Calculated properties

| compound | system | functional | remark | result |
|---|---|---|---|---|
| Zn2SnO4 (P4122) with Mo at 3.1×10²¹ cm⁻³ on 12.5% of Zn sites | dopants: neutral and periodic, site neighbors: 6 O, lattice: undoped r2SCAN, SOC: off | TASK on r2SCAN geometries | not checked against measurements; the valence band edge is ill-defined | computed centre of gravity of the majority-spin impurity band in the band gap above the top of the valence band 1.85 eV; computed offset from the valence band maximum to the bottom of the majority-spin in-gap dopant band 1.45 eV; computed top of the majority-spin in-gap impurity band relative to the VBM 2.06 eV; in-gap impurity band filling (majority spin) 100 %; projection of the spin-up (majority) in-gap impurity band onto the Mo atom 78 %; total projected weight on Mo's neighbors of the in-gap impurity states in the majority spin channel 14 % |
| β-phase Ga2O3 (C2/m) doped on Ga sites to Nb/(Nb + Ga) = 1.67 at.% (6.3×10²⁰ Nb atoms/cm³) | ordered array of neutral impurities, 6 nearest-neighbor O, pure host's r2SCAN lattice, local symmetry C_s, spin-orbit coupling neglected | r2SCAN | not checked against measurements; dopant states pin the Fermi level, so the carrier count is an estimate | computed centre of gravity of the majority-spin impurity band in the band gap above the top of the valence band 2.74 eV; computed offset from the valence band maximum to the bottom of the majority-spin in-gap dopant band 2.73 eV; computed top of the majority-spin in-gap impurity band relative to the VBM 2.74 eV; in-gap impurity band filling (majority spin) 100 %; projection of the spin-up (majority) in-gap impurity band onto the Nb atom 79 %; total projected weight on Nb's neighbors of the in-gap impurity states in the majority spin channel 9 % |